Simulation summary

Cu$_{2}$MgO$_{4}$ (space group I4$_{1}$/amd), NM calculation by r2SCAN+U → mean atomic volume 11.2 Å3/atom